| Crystal | Symmetry | Method | ε′(633 nm) | Optical dielectric constant (imaginary part, 633 nm) |
|---|---|---|---|---|
| BaLaCu$_{2}$As$_{2}$ (barium lanthanum copper arsenide) | P$\bar{3}$m1 | r²SCAN | 12 | 19 |